First-principles data

O interstitial near the amorphous HfO₂/monolayer MoS₂ interface, 0.2 Å into the monolayer MoS2 from interface 2, bonded to 1 Hf + 1 S at charge 0, bonded to 1 H + 2 Hf at charge -2
functional: HSE06+D3(BJ)
remark: one site in one model; a metastable level; the defect moves or rebonds away from this site; its depth differs with its charge; this method missed its lab check
(-1/-2) charge transition level above the VBM of monolayer MoS₂: 1.75 eV
(-1/-2) transition level below the conduction band minimum of monolayer MoS₂: 0.37 eV
(-1/-2) charge transition level above the a-HfO₂ VBM: 2.66 eV
(-1/-2) charge transition level below the CBM of amorphous HfO₂: 2.89 eV

O vacancy near the interface of amorphous Al₂O₃ on one-layer MoS₂, 3.7 Å into the amorphous Al2O3 from interface 1, at a site bonded to 3 Al
functional: HISS
remark: one site in one model; one charge is only metastable; includes a wider rearrangement of the stack; the defect moves or rebonds away from this site; not converged with the cell's size; a lower structure may be missing; the same calculation in HSE06 missed its lab check
(+2/+1) charge transition level above the VBM of monolayer MoS₂: 4.10 eV
(+2/0) charge transition level above the VBM of monolayer MoS₂: 3.46 eV